formula, space group, method, result
tetragonal Mg4SnGe, P4/mmm, r2SCAN, modulus of rigidity 41.8 GPa; Young's modulus 98.1 GPa; Poisson coefficient 0.17; calculated density 3.38 g/cm³; bulk modulus B 50.2 GPa; universal anisotropy 0.00
monoclinic Ba2CrUS6, C2/m, r2SCAN, average volume per atom 24.2 Å³ per atom